GaAlPSb (P3m1) / r2SCAN / formation energy from the elements: -0.30 eV per atom
InGa3NAs3 (P3m1) / PBEsol / formation energy from the elements: -0.04 eV per atom
Y4LaSb5 (I4/m) / PBEsol / formation energy from the elements: -1.20 eV per atom
MgHg2Zn2Te5 (R3m), R3m order with 36% unlike pairs / PBEsol / formation energy from the elements: -0.35 eV per atom